r2SCAN+rVV10 run on Ca-doped m-Hf0.5Zr0.5O2 (P21/c), 3.12 cat% Ca, with 1.56% compensating O vacancies, epitaxially strained to the (001) plane of the polar phase at +2% biaxial strain, in its own lowest-energy orientation, single Zr16Hf15CaO63 SQS (remark: not checked against measurements) finished: average clamped static dielectric constant = 18.2, low-frequency clamped dielectric constant normal to the film, long and twofold axes in-plane = 20.5, mean electronic dielectric constant = 4.65, lowest principal static dielectric constant at constant strain = 15.4, intermediate principal value of the clamped static dielectric tensor = 18.7, largest principal static dielectric constant at fixed strain = 20.6
transition-state theory on optB88-vdW//r2SCAN+rVV10 run on clean W(110), reaction [S]* + MoCl5 → Cl* + [S]MoCl4* at a full inhibitor layer of benzenethiol (bound by PhSH → C6H5* + S* + ½ H2; 2.0 per nm²), in-plane cell area 1.48 nm², pressure of the gas 10 Pa (remark: not checked against measurements; from a constrained structure, not a true saddle; with estimated vibrations) finished: Arrhenius activation energy referenced to the adsorbed state at 400 °C = 0.63 eV, log10 k_fwd (k_fwd in s⁻¹, adsorbed reactant) at 400 °C = 8.5, log10 of the reverse rate constant in s⁻¹ at 400 °C = 6.8, log10 of the site-normalised forward rate (s⁻¹) at 400 °C, reverse step neglected = 4.1